{"formula": "Ge3SSeTe", "sg": "Cm", "case": "(010) surface, 4.0 Å film", "xc": "LDA", "remark": "doubtful: it includes the strain energy of another functional's geometry", "surface energy γ [J/m²]": 0.38}
{"formula": "(100) ScTaRu2Si2 surface", "sg": "Pmn2_1", "case": "6.0 Å film", "xc": "PET-OMat-S (machine-learned potential)", "surface energy γ [J/m²]": 2.31}
{"formula": "(100) TiVO4 surface", "sg": "Pmn2_1", "case": "5.8 Å film", "xc": "MACE-MPA-0 (machine-learned potential)", "surface energy γ [J/m²]": 0.89}
{"formula": "(110) Ru2ZnGe surface", "sg": "P4/mmm", "case": "4.2 Å film", "xc": "vdW-DF-cx", "remark": "doubtful: it includes the strain energy of another functional's geometry", "surface energy γ [J/m²]": 2.07}
{"formula": "(010) Na2Bi2S3Te surface", "sg": "Cm", "case": "8.3 Å film", "xc": "PBE", "surface energy γ [J/m²]": 0.29}
{"formula": "(010) Ga3AlAs4 surface", "sg": "Cm", "case": "4.1 Å film", "xc": "PBE", "surface energy γ [J/m²]": 0.47}
{"formula": "(001) Pd2Ga surface", "sg": "Pnma", "case": "15.6 Å film", "xc": "r2SCAN+rVV10", "remark": "doubtful: it includes the strain energy of another functional's geometry", "surface energy γ [J/m²]": 1.85}
{"formula": "(11-20) CdHgSTe surface", "sg": "R3m", "case": "6.6 Å film", "xc": "PBE+D3", "surface energy γ [J/m²]": 0.38}
{"formula": "AuIn2", "sg": "Fm-3m", "case": "(111) surface, 7.5 Å film", "xc": "PBE+D3(BJ)", "remark": "doubtful: it includes the strain energy of another functional's geometry", "surface energy γ [J/m²]": 0.82}
{"formula": "(110) Cs2PdF6 surface", "sg": "Fm-3m", "case": "9.5 Å film", "xc": "PBEsol", "surface energy γ [J/m²]": 0.15}
{"formula": "(110) TiAl surface", "sg": "Pmmm", "case": "4.7 Å film", "xc": "PBEsol", "surface energy γ [J/m²]": 1.55}
{"formula": "(001) rock-salt ScN surface", "sg": "Fm-3m", "case": "15.8 Å film", "xc": "PET-OMat-S (machine-learned potential)", "surface energy γ [J/m²]": 1.16}
{"formula": "(110) HfCo2Si surface", "sg": "P4/mmm", "case": "7.9 Å film", "xc": "PBE", "remark": "doubtful: it includes the strain energy of another functional's geometry", "surface energy γ [J/m²]": 1.44}
{"formula": "(001) MnP-type PtSi surface", "case": "11.9 Å film", "xc": "PET-OMat-S (machine-learned potential)", "surface energy γ [J/m²]": 1.38}
{"formula": "(100) LaScAl2O6 surface", "sg": "Imm2", "case": "5.3 Å film", "xc": "PBEsol", "remark": "doubtful: the cells may differ in a second way, such as a distortion that only some of them made, so their differences needn't come from the stated change", "surface energy γ [J/m²]": 1.21}
{"formula": "(100) Au9HgSn2 surface", "sg": "C2", "case": "8.7 Å film", "xc": "PET-OMat-S (machine-learned potential)", "surface energy γ [J/m²]": 0.41}